Q: What does DFT-r2SCAN give for In2O3 (Ia-3) with Tl on 1.56% of the In sites (4.8×10²⁰ cm⁻³) (periodic array of neutral dopants, site beside 6 O, at the undoped r2SCAN lattice, site symmetry 2) (remark: not checked against measurements; another form is close in energy, and other methods may prefer it)?
A: The mean nearest-neighbor distance of Tl is 2.262 Å, the shortest nearest-neighbor distance of Tl is 2.193 Å, the longest nearest-neighbor distance of Tl is 2.298 Å, the displacement of Tl from the lattice site is 0.01 Å, the mean nearest-neighbor distance of the replaced atom in the undoped host is 2.189 Å and the mean linear lattice strain if the cell were freed is 0.069 %.

Task: estimate the DFT-r2SCAN result for the F-43m GaAs host with thallium incorporated at 1.56% of the gallium lattice positions (3.4×10²⁰ cm⁻³) (periodic dopant array, charge state q = 0, cell fixed to the undoped r2SCAN lattice, local symmetry -43m) (remark: not checked against measurements).
Answer: mean nearest-neighbor distance of Tl 2.628 Å, displacement of Tl from the lattice site 0.00 Å and mean nearest-neighbor distance of the replaced atom in the undoped host 2.454 Å